According to r2SCAN+rVV10//rev-vdW-DF2, the reaction Ru(chd)* → Ru(cyclo[CH2CHCHCHCHCH])* + H* on Ru(10-15) precovered with 13.3 O per nm² (1.35 nm² cell, chd: 1,3-cyclohexadiene) (remark: the same calculation in rev-vdW-DF2 missed its lab check on clean surfaces' barriers; the barrier may be too high, as the path starts above the reactants' lowest state; the search may have missed a lower arrangement of the layer; the barrier may be too low, as DFT didn't follow the whole path; it binds differently on the clean surface) has a transition-state energy relative to that on the clean surface, both referenced to the gas phase of 2.12 eV.

At the r2SCAN+rVV10//rev-vdW-DF2 level, adsorbed SiH₄ reacting with adsorbed Cl to give adsorbed SiH₃ plus adsorbed HCl on the Si-terminated (101̄2) surface of NbSi₂ precovered with 9.1 Cl per nm² (simulation cell of 1.53 nm² in the surface plane) (remark: the same calculation in rev-vdW-DF2 missed its lab check on clean surfaces' barriers; the layer has a lower arrangement that the search missed; the barrier may be too high, as the path starts above the reactants' lowest state; the surface itself rearranges; the layer rearranges into a higher form than its reference, and a lower one may exist; the search may have missed a lower arrangement of the layer; may include a further rebuilding of the surface; it binds differently on the clean surface; the clean surface's value is doubtful) shows a transition-state energy relative to that on the clean surface, both referenced to the gas phase of 2.69 eV.

At the optB88-vdW//rev-vdW-DF2 level, Al(CH₃)₂Cl* → Al(CH₃)Cl* + CH₃* over Al-terminated θ-phase CuAl₂(001), hfac precoverage 2.2 nm⁻² (1.83 nm² cell, hfac: hexafluoroacetylacetonate) (remark: the same calculation in rev-vdW-DF2 missed its lab check on clean surfaces' barriers; the layer has a lower arrangement that the search missed; counts from the reactant's rearranged layer; the top may be too high, as its layer is in a higher form than the reactant's; the search may have missed a lower arrangement of the layer; it binds differently on the clean surface; the clean surface's cell may differ in width) shows a transition-state energy relative to that on the clean surface, both referenced to the gas phase of 0.48 eV.

According to RPBE//rev-vdW-DF2, the reaction Ni(CH2CHCH2)(Cp)* → Ni(CH2CCH2)(Cp)* + H* on Ni-terminated δ-Ni2Si(100) (axes b < a < c) precovered with 7.6 H per nm² (simulation cell of 1.05 nm² in the surface plane) (remark: the surface itself rearranges; the layer rearranges into a higher form than its reference, and a lower one may exist; only an estimate, as no saddle converged; it binds differently on the clean surface) has a transition-state energy relative to that on the clean surface, both referenced to the gas phase of 0.91 eV.

According to optB88-vdW//rev-vdW-DF2, the dissociation of adsorbed CH₃CH(CH₃)OH into adsorbed CH₃CH(CH₂)OH and H on N(CH₃)₂-precovered Mo(110) (4.5 N(CH₃)₂ per nm²) (simulation cell of 1.12 nm² in the surface plane) (remark: the same calculation in rev-vdW-DF2 missed its lab check on clean surfaces' barriers; the layer rearranges into a higher form than its reference, and a lower one may exist; it binds differently on the clean surface) has a transition-state energy relative to that on the clean surface, both referenced to the gas phase of 0.93 eV.

At the rev-vdW-DF2 level, Mo(C₆H₆)₂* splitting into Mo(C₆H₆)* and C₆H₆* on the (112) facet of tetragonal MoSi₂, Si-terminated, with 6.1 Cl per nm² preadsorbed (simulation cell of 1.65 nm² in the surface plane) (remark: this method missed its lab check on clean surfaces' barriers; the barrier may be too high, as the path starts above the reactants' lowest state; the surface itself rearranges; the layer rearranges into a higher form than its reference, and a lower one may exist; the search may have missed a lower arrangement of the layer; may include a further rebuilding of the surface; the clean surface's value is doubtful; only an estimate, as no saddle converged) shows a transition-state energy relative to that on the clean surface, both referenced to the gas phase of 0.20 eV.

At the RPBE//rev-vdW-DF2 level, the reaction H2O* → OH* + H* on Rh(111) precovered with 1.9 (Cp) per nm² (1.57 nm² cell) (remark: it binds differently on the clean surface; the clean surface's cell may differ in width) shows a transition-state energy relative to that on the clean surface, both referenced to the gas phase of -0.02 eV.

According to rev-vdW-DF2, adsorbed TaF₅ reacting with adsorbed H to give adsorbed TaF₄ plus adsorbed HF on the Al-terminated (110) surface of Al₃Ta precovered with 17.2 H per nm² (simulation cell of 1.4 nm² in the surface plane) (remark: this method missed its lab check on clean surfaces' barriers; the barrier may be too high, as the path starts above the reactants' lowest state; the surface itself rearranges; the layer rearranges into a higher form than its reference, and a lower one may exist; the search may have missed a lower arrangement of the layer; may include a further rebuilding of the surface; only an estimate, as no saddle converged; it binds differently on the clean surface) has a transition-state energy relative to that on the clean surface, both referenced to the gas phase of 3.08 eV.

At the rev-vdW-DF2 level, the reaction ScBr3* + Al* → ScBr2* + AlBr* on Al/Sc-terminated Al3Sc(111) precovered with 16.4 Al per nm² (simulation cell of 1.16 nm² in the surface plane) (remark: this method missed its lab check on clean surfaces' barriers; the surface itself rearranges; the layer rearranges into a lower form than its reference) shows a transition-state energy relative to that on the clean surface, both referenced to the gas phase of 0.20 eV.

At the rev-vdW-DF2 level, the reaction IrCl(CO)3* → IrCl(CO)2* + CO* on Si-terminated IrSi(011) (axes b < a < c) precovered with 19.1 Ir per nm² (simulation cell of 1.57 nm² in the surface plane) (remark: this method missed its lab check on clean surfaces' barriers; the clean surface's value is doubtful) shows a transition-state energy relative to that on the clean surface, both referenced to the gas phase of -0.62 eV.

At the RPBE//rev-vdW-DF2 level, the reaction Ti(CH3)2Cp2* → Ti(cyclo[CCHCHCHCH])(CH3)2(Cp)* + H* on Si-terminated C54-TiSi2(111) precovered with 5.5 I per nm² (1.82 nm² cell) (remark: the surface itself rearranges; the layer rearranges into a higher form than its reference, and a lower one may exist; the clean surface was searched harder than the layer) shows a transition-state energy relative to that on the clean surface, both referenced to the gas phase of 1.43 eV.

According to optB88-vdW//rev-vdW-DF2, the reaction Ni(CH2CHCH2)(Cp)* → Ni(cyclo[CCHCHCHCH])(CH2CHCH2)* + H* on Si-terminated NiSi2(111) precovered with 15.6 Ni per nm² (simulation cell of 1.15 nm² in the surface plane) (remark: the same calculation in rev-vdW-DF2 missed its lab check on clean surfaces' barriers; it binds differently on the clean surface) has a transition-state energy relative to that on the clean surface, both referenced to the gas phase of -0.45 eV.